| formula | space group | case | functional | remark | result |
|---|---|---|---|---|---|
| Mo3CAs | Cmcm | (001) biaxial strain, ε_∥ = +1.5%, ε_⊥ = 0 | PBEsol | - | density of states within about 0.2 eV of the Fermi energy 0.757 states/eV per atom; strain energy 9.296 meV atom⁻¹; mean in-plane normal stress in the tension-positive convention 6.959 GPa |
| Ge3Si4C3 | Cm | +0.5% biaxial strain in the (100) plane | r²SCAN | - | density of states within about 0.2 eV of the Fermi energy 0.084 states/eV per atom; strain energy 0.476 meV atom⁻¹; mean in-plane normal stress in the tension-positive convention 1.065 GPa |
| K2ZrTaO6 | Fm-3m | - | HSE06 | - | density of states within about 0.2 eV of the Fermi energy 0.442 states/eV per atom; shear modulus (VRH average) 98.76 GPa; Young's modulus E in the Hill approximation 248.8 GPa; elastic tensor component C11 372.9 GPa; elastic tensor component C12 71.96 GPa; elastic tensor component C44 74.04 GPa |
| Ta4ZrFe5 | P4/mmm | pressure: 6 GPa | r²SCAN+rVV10 | - | density of states within about 0.2 eV of the Fermi energy 0.594 states/eV per atom; spin polarization P close to the Fermi level 59.52 %; maximum atom-resolved spin moment 1.465 μ_B |
| LaYMgAl | P4mm | cell parameters taken from LaYAgAl | r²SCAN-L | doubtful: the cell isn't fully relaxed | density of states within about 0.2 eV of the Fermi energy 0.769 states/eV per atom; mean carrier speed at the Fermi energy 2.335 10⁵ m/s |
| NbAl2 | P6422 | - | r²SCAN+SOC | - | density of states within about 0.2 eV of the Fermi energy 0.706 states/eV per atom |
| InGaSb2 | R-3m | - | PBEsol | - | density of states within about 0.2 eV of the Fermi energy 0.572 states/eV per atom; mean carrier speed at the Fermi energy 9.016 10⁵ m/s |
| Ru2PtPdNi4 | Pmm2 | - | LAK | - | density of states within about 0.2 eV of the Fermi energy 1.547 states/eV per atom |
| Ag2Cu5 | I4/mmm | optimized from an Immm cell | r²SCAN | - | density of states within about 0.2 eV of the Fermi energy 0.290 states/eV per atom; total energy with respect to the I4/mmm structure 0.73 meV atom⁻¹ |
| FeMoB2 | Amm2 | - | r²SCAN+SOC | - | density of states within about 0.2 eV of the Fermi energy 0.400 states/eV per atom; maximum atom-resolved spin moment 2.332 μ_B; maximum absolute site-resolved orbital moment m_orb 0.034 μ_B |
| Fe2Si | P-62m | - | r²SCAN | - | density of states within about 0.2 eV of the Fermi energy 0.433 states/eV per atom; spin polarization P close to the Fermi level -59.92 %; maximum atom-resolved spin moment 2.574 μ_B |
| SrAg6Si2 | P4/mmm | - | PBEsol | - | density of states within about 0.2 eV of the Fermi energy 0.296 states/eV per atom; Young's modulus E in the Hill approximation 102.8 GPa; elastic tensor component C11 148.6 GPa; elastic tensor component C12 47.33 GPa; elastic tensor component C13 83.73 GPa; elastic tensor component C44 54.84 GPa |
| Au4AgPd | C2/m | - | LDA | - | density of states within about 0.2 eV of the Fermi energy 0.321 states/eV per atom |
| ScZnIn2 | P4/mmm | - | optPBE-vdW | - | density of states within about 0.2 eV of the Fermi energy 0.363 states/eV per atom; mean carrier speed at the Fermi energy 7.293 10⁵ m/s |
| Ca2Zn4AlGa3 | C222 | cell parameters taken from Ca2Zn4AlSn3 | SG4 | - | density of states within about 0.2 eV of the Fermi energy 0.401 states/eV per atom |
| Hf2PtGe | P21/m | ε_biax = +1% in the (001) plane | HSE06 | - | density of states within about 0.2 eV of the Fermi energy 0.451 states/eV per atom; strain energy 3.048 meV atom⁻¹; mean in-plane normal stress in the tension-positive convention 2.471 GPa |